Calculations on orthorhombic CuCl2 (cupric chloride) [Pnnm] with r2SCAN+rVV10 yield a spin-spiral stabilization energy relative to the most stable collinear configuration of 3.1 meV per magnetic atom, a spin-spiral twist rate q of 201 ° per nm, a spin-spiral period of 18 Å and an angular deviation δθ from collinearity for the nearest twisted spin pair in the magnetic spiral of 67 °.